Simulation summary

Q: What does HSE06 give for OsBe2Si in F-43m, #216?
A: The magnetization M is 0.00 μB/atom.

Q: What does r2SCAN give for ScMg in Fd-3m, #227 (remark: the magnetic order is undecided)?
A: The magnetization M is 0.00 μB/atom.

Task: estimate the r2SCAN result for CuTl2Se in P4/nmm, #129.
Answer: magnetization M 0.00 μB/atom

Task: estimate the r2SCAN result for SrPt2Ag3 in P6/mmm, #191.
Answer: magnetization M 0.00 μB/atom

Q: What does r2SCAN give for Cu3Ta7O19 in P63/m, #176?
A: The magnetization M is 0.00 μB/atom.

Q: What does r2SCAN give for CuAl2 in P-62m, #189?
A: The magnetization M is 0.00 μB/atom.

Task: estimate the r2SCAN result for Sc3ZrCu4 in Im-3m, #229.
Answer: magnetization M 0.00 μB/atom

Task: estimate the PBE result for MgNi2Ge2 in I4/mmm, #139.
Answer: magnetization M 0.00 μB/atom

Task: estimate the PBEsol result for SrRh2GeSi in I4mm.
Answer: magnetization M 0.00 μB/atom

Q: What does r²SCAN+rVV10 give for Nb2O3I2Br2 in C2, #5?
A: The magnetization M is 0.00 μB/atom.

Task: estimate the r²SCAN+rVV10 result for La2Ru2I in R-3m, #166 (remark: the magnetic order is undecided).
Answer: magnetization M 0.26 μB/atom

Q: What does r²SCAN+U give for NaLiNiF6 in P312, #149?
A: The magnetization M is 0.00 μB/atom.

Task: estimate the r2SCAN result for zinc blende AlP.
Answer: magnetization M 0.00 μB/atom

Q: What does PBE give for La2MgAl3 in R-3m, #166?
A: The magnetization M is 0.00 μB/atom.

Q: What does r²SCAN+D4 give for GaTeI in Pnma?
A: The magnetization M is 0.00 μB/atom.

Q: What does PBEsol give for SrCaRhH6 in F-43m?
A: The magnetization M is 0.00 μB/atom.

Q: What does r²SCAN+rVV10 give for BaSr2GaS4Cl in I4/mcm, #140?
A: The magnetization M is 0.00 μB/atom.

Task: estimate the r²SCAN+rVV10 result for Ba6SnN2Te in P-6m2, #187.
Answer: magnetization M 0.00 μB/atom

Task: estimate the r²SCAN+rVV10 result for CsGaI4 in I222.
Answer: magnetization M 0.00 μB/atom

Task: estimate the r²SCAN+rVV10 result for RbF3 in R-3m.
Answer: magnetization M 0.00 μB/atom

Task: estimate the r2SCAN result for CsOsCl3 in P63/mmc, #194.
Answer: magnetization M 0.00 μB/atom

Task: estimate the r2SCAN result for MgCo6P4 in P-6m2, #187 (remark: the magnetic order is undecided).
Answer: magnetization M 0.18 μB/atom

Task: estimate the r2SCAN result for ScNb7 in Im-3m.
Answer: magnetization M 0.00 μB/atom

Task: estimate the r²SCAN+rVV10 result for Ba4P2O in I4mm, #107.
Answer: magnetization M 0.00 μB/atom

Q: What does vdW-DF3-opt2 give for InOI in Pmmn, #59?
A: The magnetization M is 0.00 μB/atom.

Task: estimate the r2SCAN result for Hf3HgB4 in R-3m, #166.
Answer: magnetization M 0.00 μB/atom

Task: estimate the r2SCAN result for Sr3O(O2)2 in C2/m, #12.
Answer: magnetization M 0.00 μB/atom

Q: What does r2SCAN give for Ba3TlN in Pnma, #62?
A: The magnetization M is 0.00 μB/atom.

Task: estimate the r2SCAN result for ZnBe4Se5 in Imm2.
Answer: magnetization M 0.00 μB/atom

Q: What does r²SCAN+rVV10 give for NaBiSe2 in Fdd2, #43?
A: The magnetization M is 0.00 μB/atom.

Task: estimate the r²SCAN+D4 result for N2BrCl in R3m.
Answer: magnetization M 0.00 μB/atom

Q: What does r2SCAN give for Na24BeTe7F12 in P-43m, #215?
A: The magnetization M is 0.00 μB/atom.